PBEsol gives the band of the antisymmetric C-H stretch of CH3 bonded to three Mo (one mode per cell) at the reacting site after the step OMe* → O* + CH3* (earlier: OMe is adsorbed alone) on clean Mo(110) (cell area 1.1 nm²) (remark: not checked against measurements; the product may have lower forms) an IR intensity per cell with the field normal to the surface of 0.0 km/mol.
transition-state theory on r2SCAN+rVV10 gives the reaction P=O + H2 → P(H)-OH of one molecule with one P=O bond in borophosphosilicate glass with a 3:2:14 molar ratio of boron to phosphorus to silicon (model composition Si₂₈B₆P₄O₇₅) (at one 1.46 Å bond picked for a low transition state, with the attacked P bonded to O at 1.46, O at 1.56, O at 1.57 and O at 1.58 Å, and the double bond's O to 1 P) (remark: not checked against measurements; the glass is a bond-switching model; other bonds change too; the highest of 2 saddles; no tunnelling or back reaction) a log10 prefactor (s⁻¹, incl. ZPE term, 25 °C) of 11.9, a log10 of the reaction rate constant k in s⁻¹ at 400 °C, starting from the molecular precursor state beside the bond of 2.6, a log10 of the reaction rate per bond in s⁻¹ at 400 °C, in equilibrium with the gas at 1 bar of -5.4, a log10 prefactor (s⁻¹, incl. ZPE term, 400 °C) of 11.8, a log10 of the reaction rate constant k in s⁻¹ at 900 °C, starting from the molecular precursor state beside the bond of 6.4 and a log10 of the reaction rate per bond in s⁻¹ at 900 °C, in equilibrium with the gas at 1 bar of -0.6.
HSE06 gives Hf on La's site next to interstitial O in hexagonal La2O3 (P-3m1) (in its lowest form at each charge) (remark: not checked against measurements) a relaxation volume in charge state -1 with the Fermi level at the valence band maximum of 7.6 Å3, a trace of the relaxation volume tensor for q = -1, E_F at the CBM of 6.8 Å3, a strain derivative of the defect formation energy, dE_f/dε, for biaxial tension in the (001) plane, q = -1, E_F at the VBM of 65 meV/% and a strain sensitivity of the charged-state formation energy at the VBM, q = -1, uniaxial tensile stress along [100], signed per unit tensile strain of 11 meV/%.
rev-vdW-DF2 gives the reaction Ta((CH3)3CN)(N(CH3)2)3(NH2)* + H* → Ta((CH3)3CN)(N(CH3)2)2(NH2)* + HN(CH3)2* on N-terminated ε-TaN(10-11) (remark: this method puts whole depositions too far uphill) a reaction energy with each species adsorbed separately of -1.11 eV.